DFT results

Crystal	Symmetry	System	Method	Remark	Result
Nb2FeZn	Cmmm	-	r²SCAN-L	-	DOS within ~0.4 eV of E_F 0.919 states/eV per atom
SrCuS2	Cmcm	(001) surface, 9.0 Å film	r²SCAN	-	calculated energy band gap 0.9 eV
Ta7NbC8	P2/m	silicon on the carbon site (Si_{C}) (site 4 of 4), 1 of 16 replaced	HSE06	-	DOS within ~0.4 eV of E_F 0.259 states/eV per atom
MgMnVP2O8F2	P-1	neutral vacancy on the phosphorus sublattice (v_{P}), pure-element reservoirs, 30-atom supercell	r²SCAN+rVV10	-	ΔE_f 9.0 eV
YZn2Ga2	P4/nmm	(100)-oriented surface, t_film = 6.1 Å	HSE12s	doubtful: the cells may differ in a second way, such as a distortion that only some of them made, so their differences needn't come from the stated change	DOS within ~0.2 eV of E_F 0.271 states/eV per atom
BaPbCa2SbBiS	I4mm	-	HSE06	doubtful: the cell and its end members may not have kept one structure	mixing energy relative to Ba2Ca2SbBiS and Pb2Ca2SbBiS in the I4mm structure -12.58 meV atom⁻¹
Nb6WPt	I4/mmm	neutral vacancy on the niobium sublattice (V_{Nb}) (14-fold site), pure-element reservoirs, 32-atom supercell	r²SCAN	-	ΔE_f 3.3 eV
Sc4TiSb5	I4/mmm	(001) surface, 14.4 Å film	WC	-	work function Φ 4.1 eV
Ti5CrN6	C2/m	-	r²SCAN	not the ground state; doubtful	V/N 9 Å3/atom
V4CrFe3	P4/mmm	neutral vacancy on the chromium sublattice (v_{Cr}), pure-element reservoirs, 32-atom supercell	GGA-PBEsol	-	ΔE_f 2.3 eV
Pt5NiGeSi2	Amm2	-	r²SCAN+rVV10	-	DOS within ~0.2 eV of E_F 0.220 states/eV per atom
La3Pt4	R-3	Co substituting for Pt (site 2 of 3), 1 in 16	AM05	doubtful: it includes the strain energy of another functional's geometry	energy of substitution 2.2 eV
fluorite CaF2	-	tellurium on the calcium site (Te_{Ca}), 1 of 8 replaced	PET-OMat-S (machine-learned potential)	-	energy of substitution 9.5 eV
Ba2ZnPAs	P2_1/m	-	GGA-PBEsol	-	ρ 4.889 g cm⁻³; average nearest-neighbor distance 2.634 Å; a-axis length 7.554 Å; cell parameter along the b axis 4.352 Å; lattice parameter c 9.596 Å; angle between the a and c axes of the conventional cell 106.2 °
La3Cu2Zn	P4/mmm	-	GGA-PBEsol	without LO-TO splitting	highest-frequency Γ mode without LO–TO splitting 127 cm-1
Hf2NbVN4	P3m1	-	r²SCAN	-	DOS within ~0.4 eV of E_F 0.341 states/eV per atom
Li2HfCl6	R-3	ultrathin sheet, 2-layer-thick film	HSE06+D3	-	average nearest-neighbor distance 2.466 Å; thickness d from the bottommost to the topmost atom 8.759 Å; average interlayer spacing 5.978 Å
Ba2SnGe	P2_1/m	neutral vacancy on the germanium sublattice (V_{Ge}), simulation box of 32 atoms	r²SCAN	-	DOS within ~0.4 eV of E_F 0.469 states/eV per atom
In2AlSb3	P1	-	LDA	-	DOS within ~0.4 eV of E_F 0.398 states/eV per atom
Sc4TiIn5	P4/mmm	(101) surface, 9.3 Å film	r²SCAN	doubtful	surface energy σ 1.4 J m-2
TaRu2Rh	P4/mmm	neutral tantalum antisite on the rhodium site (Ta_{Rh}), pure-element reservoirs, 32-atom supercell	GGA-PBEsol	-	ΔE_f 1.0 eV
TiCu2Al	P4mm	neutral Cu vacancy (next to 1 Al, 4 Cu and 4 Ti), 48-atom cell, from the pure elements	SOGGA	doubtful: it includes the strain energy of another functional's geometry	ΔE_f 1.4 eV
Ir4SbAs3S4	R3	-	HSE06	-	mixing energy relative to IrSbS and IrAsS in the P213 structure 27.29 meV atom⁻¹
Sr2RuRhGe2	P-4m2	-	r²SCAN+D3(BJ)-ATM	-	DOS within ~0.4 eV of E_F 0.495 states/eV per atom
PtAuAl4	P4/mmm	neutral vacancy on the aluminum sublattice (V_{Al}), simulation box of 24 atoms	AM05	-	DOS within ~0.4 eV of E_F 0.341 states/eV per atom
full-Heusler MnCo2Sn	-	gallium on the cobalt site (Ga_{Co}), 25% Ga-doped	HSE12	-	DOS within ~0.4 eV of E_F 0.185 states/eV per atom; spin polarization near E_F 1.87 %; total magnetization of the cell 13.31 Bohr magnetons; largest atomic spin magnetic moment 4.197 Bohr magnetons
2H-TaSe2	P63/mmc	N substituting for Se, 1 in 16	r²SCAN+rVV10	doubtful: the cells may differ in a second way, such as a distortion that only some of them made, so their differences needn't come from the stated change	DOS within ~0.4 eV of E_F 0.579 states/eV per atom
Ga6P3As2Sb	Pmm2	neutral Ga vacancy (site 3 of 6), 24-atom cell	LDA	doubtful	total magnetization of the cell 0.001 Bohr magnetons; largest atomic spin magnetic moment 0.000 Bohr magnetons
Sr2MnTeO6	I4/m	(100) surface, 8.4 Å film	GGA-PBEsol	not the ground state	magnetization M 0.4 μB/atom
PtCuAl4	C2/m	(001)-oriented surface, t_film = 14.1 Å	GGA-PBEsol	-	DOS within ~0.2 eV of E_F 0.392 states/eV per atom
AgTlGeF6	F-43m	neutral germanium antisite on the silver site (Ge_{Ag}), simulation box of 36 atoms	r²SCAN	-	calculated largest gap near E_F 3.381 eV; calculated gap between the highest occupied and lowest unoccupied levels 0.000 eV
Ti2PdNiSi4	Pm	tungsten on the titanium site (W_{Ti}) (7-fold site), 1 of 8 replaced	PBEsol+DMFT	-	maximum dynamically screened moment of a d shell in the paramagnetic state 0.128 Bohr magnetons; largest instantaneous d-electron local moment 1.649 Bohr magnetons